Compound & Space group & Functional & Remark & Highest-frequency Γ mode without LO–TO splitting [1/cm] \\
\hline
K₂OSe & No. 187 & SevenNet-0 (machine-learned potential) & without LO-TO splitting & 606 \\